HSE06 on r2SCAN geometries predicts that an O atom (bonded to 3 In at 2.05 to 2.10 Å) in amorphous InGaZnO$_4$ cooled from the melt at 270 K/ps (defect-free, melt-quenched sample 1) (remark: such values missed their lab check; a learned potential made the glass) has a C_Q (e²qQ/h) of ¹⁷O of 4.42 MHz.